First-principles data

## AlN, point defect N_{Al}, charge -2, spin 1, about Cs symmetry, nucleus: Al with 4 N at 1.81 to 1.96 Å, 2.41 Å from the atom with the most spin
DD-PBE0 on HSE06 geometries results
remark: the isotropic part lacks core polarization
isotropic ²⁷Al hyperfine coupling a: -4.06 MHz
axial ²⁷Al hyperfine coupling b (A∥ = a + 2b): 1.66 MHz

## α-Al2O3 (R-3c), O_{i}–H_{i} pair, charge 0, spin 1/2, about C1 symmetry, nucleus: Al with 6 O at 1.84 to 2.06 Å, 1.89 Å from the atom with the most spin
PBEsol on HSE06 geometries results
remark: this charge is never the stable one; the isotropic part lacks core polarization
isotropic ²⁷Al hyperfine coupling a: -12.3 MHz
axial ²⁷Al hyperfine coupling b (A∥ = a + 2b): 0.80 MHz